DFT results

low-k organosilicate glass (SiCOH) with a 1:3 CH3:Si ratio (Si₃₀C₁₀O₅₅H₃₀ supercell), reaction Si-O + HBr → Si-Br + H-O of one molecule with one Si-O bond, attack on Si bonded to 4 O, cleaving one typical 1.62 Å bond to O that bridges 2 Si at 137° | r2SCAN+rVV10 (remark: this method missed its lab check on reaction energies; the glass is a bond-switching model; the attacked bond doesn't fully break) | Δ_rG at 25 °C and gas partial pressures of 1 bar each: 1.83 eV | Δ_rG at 400 °C and gas partial pressures of 1 bar each: 2.43 eV | Δ_rG at 900 °C and gas partial pressures of 1 bar each: 3.20 eV
aqueous cleavage of the Si-O bond of Si(OH)3-OPO(OH)2 (a cluster model of phosphosilicate glass) by HF2⁻ with NH4⁺, explicit solvation by 3 extra waters, 1 molar etchant in preassociated form, associative channel | LC-ωPBE-D3(BJ)/SMD//B3LYP-D4 (remark: this method missed its lab check; the change with temperature is unreliable) | log10(k_Eyring/s⁻¹) per bond at 80 °C with 1 mol/L pre-associated etchant: 7.4
non-crystalline In-Ga oxide of metal composition In:Ga = 1:1, O atom (bonded to 2 In and 2 Ga at 1.97 to 2.28 Å), pristine structure from quench run 7 | LAK on r2SCAN geometries (remark: such values missed their lab check; a learned potential made the glass) | C_Q(¹⁷O): -3.46 MHz
a-InGaZnO (In:Ga:Zn = 1:4:1), O atom (bonded to 3 Ga at 1.86 to 1.90 Å), pristine structure from quench run 8 | LAK on r2SCAN geometries (remark: such values missed their lab check; a learned potential made the glass) | C_Q(¹⁷O): 4.57 MHz